Simulation summary

NiSrSi₂ in Cmcm / r²SCAN / share of sunlight that a flat surface absorbs 47 % / plasmonic quality −ε1/ε2 at 800 nm 0.41 / reflectance at 800 nm 57 % / transmittance of daylight through a film 10 nm thick 44 % / contrast of the reflectance between polarisations at 800 nm 13 points / ratio of the second-greatest to the greatest of the three principal plasma energies 0.86
ThLuSb₂Te₂ in P4mm / r²SCAN+rVV10 / share of sunlight that a flat surface absorbs 53 % / plasmonic quality −ε1/ε2 at 633 nm 0.00 / reflectance at 633 nm 36 %
PtSbTe in P2₁3 / r²SCAN+rVV10 / share of sunlight that a flat surface absorbs 47 % / plasmonic quality −ε1/ε2 at 633 nm 0.00 / reflectance at 633 nm 47 % / transmittance of daylight through a film 10 nm thick 19 % / contrast of the reflectance between polarisations at 633 nm 0 points / mean ε2 of the transitions between bands from 800 to 2500 nm 26.1
Bi₄PbHg₃Li₂ in P4/mmm / r²SCAN+rVV10 / share of sunlight that a flat surface absorbs 12 % / plasmonic quality −ε1/ε2 at 633 nm 2.94 / reflectance at 633 nm 90 % / transmittance of daylight through a film 10 nm thick 26 % / contrast of the reflectance between polarisations at 633 nm 4 points / ratio of the second-greatest to the greatest of the three principal plasma energies 1
CuScGe in P6̄2m / r²SCAN+rVV10 / share of sunlight that a flat surface absorbs 50 % / plasmonic quality −ε1/ε2 at 1550 nm 0.00 / reflectance at 1550 nm 53 % / contrast of the reflectance between polarisations at 1550 nm 6 points
ZrCo3B2 in P6/mmm / r²SCAN / share of sunlight that a flat surface absorbs 39 % / plasmonic quality −ε1/ε2 at 633 nm 0.23 / reflectance at 633 nm 61 % / contrast of the reflectance between polarisations at 633 nm 6 points / ratio of the second-greatest to the greatest of the three principal plasma energies 0.43
IrMg₂Li in Fm3̄m / r²SCAN / share of sunlight that a flat surface absorbs 33 % / plasmonic quality −ε1/ε2 at 633 nm 0.63 / reflectance at 633 nm 67 % / transmittance of daylight through a film 10 nm thick 27 % / contrast of the reflectance between polarisations at 633 nm 0 points / ratio of the second-greatest to the greatest of the three principal plasma energies 1
FeCuAl3 in P3m1 / r²SCAN / share of sunlight that a flat surface absorbs 47 % / transmittance of daylight through a film 200 nm thick 0.0 % / reflectance at 633 nm 42 % / plasmonic quality −ε1/ε2 at 633 nm 0.00 / contrast of the reflectance between polarisations at 633 nm 0 points
ThSbTe in P4/nmm / r²SCAN+rVV10 / share of sunlight that a flat surface absorbs 55 % / plasmonic quality −ε1/ε2 at 532 nm 0.00 / reflectance at 532 nm 36 % / transmittance of daylight through a film 10 nm thick 43 %
barium digermanide in Fd3̄m / r²SCAN / share of sunlight that a flat surface absorbs 25 % / plasmonic quality −ε1/ε2 at 633 nm 0.98 / reflectance at 633 nm 68 % / transmittance of daylight through a film 10 nm thick 35 % / contrast of the reflectance between polarisations at 633 nm 0 points / ratio of the second-greatest to the greatest of the three principal plasma energies 1
Pd₂ZrLi in P4/mmm / r²SCAN / share of sunlight that a flat surface absorbs 44 % / plasmonic quality −ε1/ε2 at 350 nm 0.00 / reflectance at 350 nm 38 % / transmittance of daylight through a film 10 nm thick 32 % / contrast of the reflectance between polarisations at 350 nm 0 points / ratio of the second-greatest to the greatest of the three principal plasma energies 1
CuZrSi in Pnma / r²SCAN+rVV10 / share of sunlight that a flat surface absorbs 49 % / plasmonic quality −ε1/ε2 at 633 nm 0.00 / reflectance at 633 nm 49 % / transmittance of daylight through a film 10 nm thick 24 % / contrast of the reflectance between polarisations at 633 nm 6 points / ratio of the second-greatest to the greatest of the three principal plasma energies 0.76
Hg₄MgCa₃ in Im3̄m / r²SCAN / share of sunlight that a flat surface absorbs 21 % / plasmonic quality −ε1/ε2 at 555 nm 1.41 / reflectance at 555 nm 73 % / transmittance of daylight through a film 10 nm thick 41 % / contrast of the reflectance between polarisations at 555 nm 0 points / ratio of the second-greatest to the greatest of the three principal plasma energies 1
PdMg₆ in I4/mmm / r²SCAN / share of sunlight that a flat surface absorbs 13 % / plasmonic quality −ε1/ε2 at 532 nm 3.44 / reflectance at 532 nm 88 % / transmittance of daylight through a film 10 nm thick 29 %
Au₃Cs in R3̄ / r²SCAN / share of sunlight that a flat surface absorbs 51 % / plasmonic quality −ε1/ε2 at 555 nm 0.27 / reflectance at 555 nm 41 % / transmittance of daylight through a film 10 nm thick 58 % / contrast of the reflectance between polarisations at 555 nm 41 points
TiHf₃N₂Cl₄ in P3m1 / r²SCAN+rVV10 / share of sunlight that a flat surface absorbs 51 % / plasmonic quality −ε1/ε2 at 633 nm 0.00 / reflectance at 633 nm 45 % / contrast of the reflectance between polarisations at 633 nm 19 points
Sn₂Ti₃ZrC₂ in P3m1 / r²SCAN / share of sunlight that a flat surface absorbs 47 % / plasmonic quality −ε1/ε2 at 450 nm 0.00 / reflectance at 450 nm 48 % / contrast of the reflectance between polarisations at 450 nm 4 points
In₂Cd in I4/mmm / r²SCAN / share of sunlight that a flat surface absorbs 9 % / plasmonic quality −ε1/ε2 at 633 nm 2.96 / reflectance at 633 nm 91 % / transmittance of daylight through a film 10 nm thick 16 % / contrast of the reflectance between polarisations at 633 nm 1 points / ratio of the second-greatest to the greatest of the three principal plasma energies 1
SrCu2Sb2 in P4/nmm / r²SCAN / share of sunlight that a flat surface absorbs 49 % / plasmonic quality −ε1/ε2 at 800 nm 0.02 / reflectance at 800 nm 53 % / transmittance of daylight through a film 10 nm thick 34 % / contrast of the reflectance between polarisations at 800 nm 33 points
RuWTa₂ in Fm3̄m / r²SCAN / share of sunlight that a flat surface absorbs 38 % / plasmonic quality −ε1/ε2 at 633 nm 0.00 / reflectance at 633 nm 66 % / transmittance of daylight through a film 10 nm thick 10 % / contrast of the reflectance between polarisations at 633 nm 0 points / mean ε2 of the transitions between bands from 800 to 2500 nm 40.2
HgLi₉ in P4/mmm / r²SCAN / share of sunlight that a flat surface absorbs 8 % / plasmonic quality −ε1/ε2 at 555 nm 6.47 / reflectance at 555 nm 92 % / transmittance of daylight through a film 10 nm thick 63 % / contrast of the reflectance between polarisations at 555 nm 1 points / ratio of the second-greatest to the greatest of the three principal plasma energies 1
SnTl₂Ca in P4/mmm / r²SCAN / share of sunlight that a flat surface absorbs 19 % / plasmonic quality −ε1/ε2 at 532 nm 1.48 / reflectance at 532 nm 77 % / transmittance of daylight through a film 10 nm thick 25 % / contrast of the reflectance between polarisations at 532 nm 6 points
PbBiTe in P3m1 / r²SCAN+rVV10 / share of sunlight that a flat surface absorbs 6 % / plasmonic quality −ε1/ε2 at 532 nm 4.79 / reflectance at 532 nm 91 % / transmittance of daylight through a film 10 nm thick 35 %
Heusler InPd₂Lu / r²SCAN / share of sunlight that a flat surface absorbs 32 % / plasmonic quality −ε1/ε2 at 633 nm 1.63 / reflectance at 633 nm 74 % / transmittance of daylight through a film 10 nm thick 56 % / contrast of the reflectance between polarisations at 633 nm 0 points / mean ε2 of the transitions between bands from 800 to 2500 nm 25.2
NaPo₆Te₂ in R3̄ / r²SCAN / share of sunlight that a flat surface absorbs 25 % / plasmonic quality −ε1/ε2 at 350 nm 2.17 / reflectance at 350 nm 74 % / transmittance of daylight through a film 10 nm thick 20 % / contrast of the reflectance between polarisations at 350 nm 18 points / ratio of the second-greatest to the greatest of the three principal plasma energies 1
Ca2Ir2Ge in Immm / r²SCAN+rVV10 / share of sunlight that a flat surface absorbs 52 % / ratio of the second-greatest to the greatest of the three principal plasma energies 0.79 / mean absorption of a small sphere in water from 400 to 700 nm 15.3 μm² per μm³
GaPdMg in Pnma / r²SCAN / share of sunlight that a flat surface absorbs 31 % / plasmonic quality −ε1/ε2 at 633 nm 0.82 / reflectance at 633 nm 71 % / transmittance of daylight through a film 10 nm thick 31 % / contrast of the reflectance between polarisations at 633 nm 6 points
HgMg₂Ba₂ in I4/mmm / r²SCAN / share of sunlight that a flat surface absorbs 30 % / plasmonic quality −ε1/ε2 at 555 nm 1.29 / reflectance at 555 nm 67 % / transmittance of daylight through a film 10 nm thick 51 % / contrast of the reflectance between polarisations at 555 nm 36 points / ratio of the second-greatest to the greatest of the three principal plasma energies 1
BaGe in Cmcm / r²SCAN / share of sunlight that a flat surface absorbs 60 % / plasmonic quality −ε1/ε2 at 633 nm 0.00 / reflectance at 633 nm 40 % / transmittance of daylight through a film 10 nm thick 33 % / contrast of the reflectance between polarisations at 633 nm 8 points / ratio of the second-greatest to the greatest of the three principal plasma energies 0.69
PtYGe in Pnma / r²SCAN / share of sunlight that a flat surface absorbs 50 % / plasmonic quality −ε1/ε2 at 633 nm 0.00 / reflectance at 633 nm 43 % / transmittance of daylight through a film 10 nm thick 35 % / contrast of the reflectance between polarisations at 633 nm 18 points
IrOsP in F4̄3m / r²SCAN / share of sunlight that a flat surface absorbs 25 % / plasmonic quality −ε1/ε2 at 450 nm 0.00 / reflectance at 450 nm 35 % / contrast of the reflectance between polarisations at 450 nm 0 points
AlZn₂Nb in P4/mmm / r²SCAN / share of sunlight that a flat surface absorbs 52 % / plasmonic quality −ε1/ε2 at 350 nm 0.00 / reflectance at 350 nm 42 % / transmittance of daylight through a film 10 nm thick 26 % / contrast of the reflectance between polarisations at 350 nm 2 points / ratio of the second-greatest to the greatest of the three principal plasma energies 1